Calculated properties

Pt4CuGa (space group C2/m) | r2SCAN meta-GGA | elastic stiffness constant C44 46.7 GPa | elastic stiffness constant C55 75.9 GPa | elastic stiffness constant C66 75.8 GPa | elastic stiffness constant C15 -17.9 GPa | elastic stiffness constant C25 15.3 GPa | elastic stiffness constant C35 -3.1 GPa
Ag3TiS4 (space group P-43m) | r²SCAN+rVV10 | B_0 28 GPa
Hf₂Fe₃Ge (space group R-3m) | r2SCAN meta-GGA | magnetization 0.59 T | spin polarization at the Fermi level 8 %
LiCuNpTe₃ (space group Pmma) | r²SCAN+rVV10 | cell volume per atom 27.8 Å^3/atom
CeZn2 (space group Imma) | r2SCAN meta-GGA | electronic density of states at the Fermi level N(E_F) 1.04 per eV per atom
Sr₄Cu₃Al (space group Pmm2) | r2SCAN meta-GGA | electric field gradient (EFG) V_zz at aluminum nuclei -1.48 ×10²¹ V/m² | electric field gradient asymmetry η at the aluminum nucleus 0.61 | Al quadrupolar coupling constant C_Q (absolute value) 5.25 MHz | highest nuclear quadrupole resonance frequency of aluminum 1.48 MHz
Ba₂AlGe₃ (space group Pmm2) | r2SCAN meta-GGA | bare Drude plasma energy 3.72 eV | smallest principal value of unscreened ħω_p 2.14 eV | energy of the lowest-lying plasmon 11.42 eV | solar absorptance of an opaque sample 52 % | light transmittance τ_v of a 10 nm layer 32 % | width of the photon-energy range with hyperbolic dispersion 0.00 eV
In₂UBr₂Cl₄ (space group C2/m) | r²SCAN+U | formation energy per atom -1.49 eV/atom
CaBi2PuO8 (space group Cmmm) | r2SCAN meta-GGA | calculated E_g 0.00 eV
Au₈Al₃ (space group R-3c) | r2SCAN meta-GGA (remark: metallic, and in good metals electrons carry most of the heat) | K/G 3.84 | longitudinal acoustic velocity 3.60 km/s | sound velocity v_T (shear mode) 1.58 km/s | mean sound speed 1.79 km/s | Debye temp. 208 K | κ_min 0.58 W/m·K
Ce₅C₂Cl₉ (space group P-1) | r²SCAN+U | hole effective mass at 8° from the c axis 7.4 m0 | effective hole mass at 15 degrees from the direction perpendicular to the a–c plane 37 m0
Ca₃CoRhO₆ (space group C2/c) | r²SCAN+U | n-type DOS effective mass 5.9 m0 | effective conduction band density of states (300 K) 3.6e+20 cm^-3 | gap to the next-higher conduction band in the same spin channel 0.01 eV | hole effective mass m_h* 5.9 m0 | valence-band density-of-states effective mass 5.7 m0 | N_v at 300 K 3.4e+20 cm^-3
MgCoRhSi (space group F-43m) | r2SCAN meta-GGA | cell volume per atom 12.4 Å^3/atom
Au₃AsS₃ (space group R3c) | HSE06 hybrid DFT | calculated smallest valence-to-conduction band separation at the same k-point 2.58 eV | calculated SOC-corrected band gap 2.27 eV | calculated direct band gap with SOC 2.51 eV
Zr₂MnRh (space group P4/mmm) | r2SCAN meta-GGA | elastic stiffness constant C11 160 GPa | elastic stiffness constant C12 106 GPa | elastic stiffness constant C13 89.8 GPa | elastic stiffness constant C33 154 GPa | elastic stiffness constant C44 54.0 GPa | elastic stiffness constant C66 55.1 GPa
PdRuCl₆ (space group C2/m) | r²SCAN+rVV10 | splitting between the top valence band and the next same-spin band 0.08 eV
Ba5Al2As6 (space group Pbam) | r²SCAN+rVV10 | electric field gradient (EFG) V_zz at aluminum nuclei 2.30 ×10²¹ V/m² | electric field gradient asymmetry η at the aluminum nucleus 0.08 | Al quadrupolar coupling constant C_Q (absolute value) 8.16 MHz | highest nuclear quadrupole resonance frequency of aluminum 2.44 MHz
Sc₅IrPd₂ (space group I4/mcm) | r2SCAN meta-GGA | B_0 101 GPa
Fe₄Ni₃ (space group I4/mmm) | r2SCAN meta-GGA | width of the photon-energy range with hyperbolic dispersion 0.00 eV | average interband dielectric loss factor ε″ over the 800–2500 nm band 25
Sn₅Te₆ (space group R-3m) | r²SCAN+rVV10 | bare Drude plasma energy 2.77 eV | smallest principal value of unscreened ħω_p 2.45 eV | solar absorptance of an opaque sample 43 % | light transmittance τ_v of a 10 nm layer 10 % | average interband dielectric loss factor ε″ over the 800–2500 nm band 13
KLa₅S₈ (space group I-4) | HSE06 hybrid DFT | calculated smallest valence-to-conduction band separation at the same k-point 2.90 eV | calculated SOC-corrected band gap 2.85 eV
YZrCu₄Si₄ (space group P4/mmm) | r2SCAN meta-GGA | number of electrons in occupied 3p states per Si atom 3.3 | occupied Si 3p band center relative to the Fermi level -4.18 eV
LaPtAlN (space group P4/nmm) | r2SCAN meta-GGA | number of electrons in occupied 5d states per La atom 1.6 | occupied La 5d band center relative to the Fermi level -3.07 eV | number of electrons in occupied 4f states per La atom 0.2 | occupied La 4f band center relative to the Fermi level -2.53 eV | number of electrons in occupied 5d states per Pt atom 9.0 | occupied Pt 5d band center relative to the Fermi level -3.95 eV
Cs₃Sc₂ZrTe₆ (space group C2/m) | r²SCAN+rVV10 | net magnetic moment μ 0.03 μB/atom